Calculated properties

Within r²SCAN+rVV10, aniline adsorbed on bare NiAl(110) surface (slab cell with a surface area of 0.92 nm²) is found to have a shortest distance from the molecule's N to the surface's Al of 2.16 Å, an elongation of the molecule's most stretched N-C bond on adsorption of 3 % and a net Bader charge of the adsorbed molecule of -0.07 e. Within r²SCAN+rVV10, butyl(dimethylamino)dimethylsilane adsorbed on amorphous Al$_{2}$O$_{3}$ with 7.2 OH/nm² (slab cell with a surface area of 2.22 nm²) (remark: one patch of a glass that a learned potential made; the slab has a lower form) is found to have a shortest distance from the molecule's N to the surface's Al of 2.11 Å, an elongation of the molecule's most stretched Si-N bond on adsorption of 6 % and a net Bader charge of the adsorbed molecule of 0.03 e.